Calculated properties

We ran r2SCAN on a (001)-oriented surface of orthorhombic Tb2Co2Al intermetallic in Immm, orthorhombic (remark: on (001), next to Co and Tb) and found that its barrier to splitting adsorbed N2 in r2SCAN is 0.15 eV and its energy of N2's fragments side by side in r2SCAN is -2.47 eV.